DFT results

compound; space group; system; method; remark; result; observed
NaSbF4; Cmm2; -; DFT-r2SCAN; -; density 3.60 g/cc; NaSbF4 (P21/c): density = 3.83 g/cm³
ScNi3; R-3m; -; DFT-r2SCAN; -; V/N 13 Å³/atom; -
YScO2Te; Cmmm; -; DFT-HSE06; -; "calculated minimum direct energy gap 1.63 eV; density 5.50 g/cc; E_hull (compound itself excluded from the hull) 49 meV per atom"; -
CdAlBSe4; I-4; -; G₀W₀@r2SCAN; -; "lowest direct r2SCAN+G0W0 bandgap 3.58 eV; direct QP gap minus fundamental QP gap (G_0W_0 from r2SCAN) 0.00 eV"; -
α-MgCl2(0001) surface; -; -; r2SCAN+rVV10; -; surface energy 0.1 J m-2; -
AgTaO3; R-3c; ion: Mn4+; r2SCAN+U, scaled to measurement; -; Mn⁴⁺ R-line energy (r²SCAN+U) 1.77 eV; -
CN on Si(111); -; -; DFT-PBEsol; counted from the hydrogen-terminated face; Δ(surface stress) -0.337 N/m; -
Ho2O2Se; P-3m1; -; DFT-r2SCAN; -; "degree of elongation of the equilibrium particle shape 1.34; Wulff shape flatness 1; Wulff area ratio A_{hkl}/A_total for the dominant form 96 %; Wulff-averaged surface energy 0.74 J m-2; formation energy of a 5-nanometer particle -3.341 eV atom⁻¹; Wadell sphericity of the Wulff polyhedron 0.81"; -
SrTaN2; R-3m; -; DFT-PBE; -; "density 9.23 g/cc; E_hull (compound itself excluded from the hull) 135 meV per atom; cohesive energy Ec 6.08 eV atom⁻¹; density of states at the Fermi energy 0.35 per eV per atom"; -
AlGa3Sb4 at +1.8% strain; -; -; DFT-PBEsol; -; energy relative to the phase-separated binaries 3.2 meV per atom; -
PbTh3Si4O16; P1; -; r2SCAN+rVV10; -; "density 7.30 g/cc; cohesive energy Ec 6.84 eV atom⁻¹"; -
ZnTe–11% ZnSe solid solution with 10^17.3 cm⁻³ Li doping, grown at 1000 °C (anion share 0.8); -; -; HSE (33% exact exchange) defect energies in mass action; -; decimal logarithm of the hole number density per cubic centimetre 17.69; -
PbZrSi2O8; I-4m2; -; r2SCAN+rVV10; -; E_f -2.7 eV atom⁻¹; -
GdIBrCl; C2/m; -; r2SCAN+rVV10; -; E_f -2.1 eV atom⁻¹; -
KNbB2O6; Cc; -; DFT-r2SCAN; -; magnetic moment 0.0 μB per atom; -
PaC; Cmcm; -; r2SCAN+rVV10; -; E_f -0.3 eV atom⁻¹; -